Calculated properties

ScAgP<sub>2</sub>S<sub>6</sub> in bilayer form by r2SCAN+rVV10 (remark: this method failed a lab check: work of separation) → interlayer separation energy 0.246 J/m²
LiNbO<sub>3</sub>(11−20) (lithium niobate structure)–Ni(111) interface by r2SCAN+rVV10 with HSE06 band edges → Schottky barrier to the conduction band 1.04 eV
FeN (F-43m, No. 216) by r²SCAN → maximum local magnetic moment 3.18 Bohr magnetons, saturation magnetisation μ_0M_s 0.00 T, energy gain of the FM state over the most stable alternative spin configuration -261 meV per magnetic atom
Hf<sub>6</sub>CN<sub>5</sub> (C2/m, No. 12) by r2SCAN+rVV10 → work of adhesion to a (0001) sapphire substrate from r2SCAN with rVV10 dispersion 1.48 J/m², interfacial energy with sapphire(0001) (r2SCAN+rVV10) 2.70 J/m², wetting ratio W<sub>a</sub>/W<sub>c</sub> on α-Al₂O₃(0001) from r2SCAN with rVV10 dispersion 0.36